First-principles data

Formula  Symmetry  Functional  Result
InRuKH6  P312  r²SCAN  mean atoms-in-molecules (AIM) charge on K 0.84 e; mean atoms-in-molecules (AIM) charge on Ru 0.20 e; mean atoms-in-molecules (AIM) charge on In 1.16 e; mean atoms-in-molecules (AIM) charge on H -0.37 e
Ga2NiLa5  Pbam  r²SCAN  mean atoms-in-molecules (AIM) charge on La 1.02 e; mean atoms-in-molecules (AIM) charge on Ni -1.70 e; mean atoms-in-molecules (AIM) charge on Ga -1.71 e